crystal, space group, case, method, remark, result
AuPt6Sb, Fm-3m, -, "phonons alone in PBEsol, at 300 K", -, electron mean free path at room temperature 4.7 nm
InBiO4, Cmmm, -, r2SCAN meta-GGA, -, elastic shear modulus 65 GPa; modulus of elasticity in tension 172 GPa
Sc2TaC2, P3m1, -, r2SCAN meta-GGA, -, net magnetic moment μ 0.00 μ_B/atom
rhombohedral Al4C3, R-3m, -, PBE0, -, net magnetic moment μ 0.00 μ_B/atom
monoclinic Cu2SiS3, Cc, -, "an independent-particle absorption spectrum (r²SCAN, shifted to HSE06's gap)", -, long-wavelength birefringence in the independent-particle approximation 0.040; spread in the absorption edge across light polarizations 0.17 eV; static refractive index in the independent-particle approximation 2.68; electronic contribution to the relative permittivity at the independent-particle level 7.16; computed blueshift of the optical absorption onset from the electronic band gap 0.11 eV
Sc3Ho2Se6, C2/m, -, linear response in r²SCAN, -, electron-phonon coupling parameter λel-ph 0.40
PdCuF4, C2/m, -, r2SCAN meta-GGA, -, computed smallest direct gap 1.17 eV
PbTiS2, R-3m, -, r2SCAN meta-GGA, -, elastic shear modulus 19 GPa; modulus of elasticity in tension 52 GPa
BaSrMgAs2, Cmc21, -, r²SCAN+rVV10, -, mean atomic volume 30.1 Å^3/atom
Pd4Ba3As4, C2/m, -, r2SCAN meta-GGA, -, mass per unit volume 7.26 g/cm3; decomposition energy (negative if stable) 13 meV atom⁻¹; cohesive energy 4.05 eV/atom; total DOS at the Fermi energy 0.48 per eV per atom
CdK4As2, R-3m, -, "Meep, on r²SCAN with the gap of HSE06", -, wire grid polarizer contrast ratio at 193 nm 8.5 dB; TM transmittance of the wire-grid polarizer at 193 nm 21 %
Zn2CaAs2, P-3m1, -, r²SCAN+rVV10, -, bulk modulus 68 GPa
VTi2O4, P4122, -, r²SCAN+U, -, mass per unit volume 4.42 g/cm3; decomposition energy (negative if stable) 55 meV atom⁻¹
Mn5Ga2Si, Cmcm, -, r2SCAN meta-GGA, the magnetic order is undecided, net magnetic moment μ 0.00 μ_B/atom
Cu2Ni5Sb, I4/mmm, -, r²SCAN+rVV10, -, elastic shear modulus 75 GPa; modulus of elasticity in tension 201 GPa
InMg2AgSe4, Cm, -, HSE06 hybrid DFT, -, computed smallest direct gap 1.16 eV
Li2GeO3, Cmc21, -, AMSET (on r²SCAN's bands), -, μe in the photodiode 76.6 cm2/V·s; hole mobility in the photodiode 3.2 cm2/V·s
AgInSeS, I212121, (011) surface, r²SCAN+rVV10, -, surface energy per unit area 0.50 J/m^2
Fe4MnZnO8, F-43m, -, r2SCAN meta-GGA, -, mean atomic volume 10.8 Å^3/atom
Tm2O2S, P-3m1, (01-11) surface plane, r2SCAN meta-GGA, 4f levels left out, valence band maximum below the vacuum level 5.47 eV
TiBaF6, R-3m, -, r²SCAN+U+rVV10, -, "minimum interband spacing to the next-higher band over near-edge electron states 0.02 eV; effective electron mass mn* in the direction of lowest mass 9.24 m_e; maximum directional electron effective mass 10.16 m_e; absolute CBM offset between spin channels 0.00 eV; energy of the next band above the CBM at the same k-point, relative to the CBM 0.14 eV; minimum VB1–VB2 splitting over states near the VBM 0.38 eV"
GaCd2AgTe4, I-42m, -, "AMSET without the carriers' screening of phonons (r²SCAN's bands fitted to HSE06's, with spin-orbit coupling)", -, "relative contribution of polar optical phonons to hole scattering in the pure crystal at 900 K 90 %; ratio of the maximum p-type power factor along the best axis to the worst-axis power factor at the same carrier concentration (AMSET, 900 K) 1.0; AMSET best-axis power factor S²σ at optimal hole doping at 900 K 16.0 μW/(cm K²); AMSET electrical conductivity at 900 K for a hole concentration of 10¹⁹ cm⁻³ 30 S/cm; hole mobility at p = 10¹⁹ cm⁻³ and 900 K (AMSET) 19 cm2/V·s"
GaCdPS, R3m, -, r2SCAN meta-GGA, -, mass per unit volume 4.52 g/cm3; decomposition energy (negative if stable) 39 meV atom⁻¹; cohesive energy 3.19 eV/atom
ordered HfSe0.5S2.5, Pm, -, r²SCAN+rVV10, -, mean atomic volume 21.1 Å^3/atom